At the r²SCAN level, F_O in low-density a-InGaZnO4 (5.53 g/cm³) (O site, d(Ga–O) = 1.81, 1.90 Å and d(In–O) = 2.14 Å in the defect-free cell) (remark: a learned potential made the glass; not checked against measurements; one site in one model; in a larger cell the conduction band may take its electrons; includes a lasting rearrangement of the glass) shows an E_CBM - E(+/-) of -1.03 eV.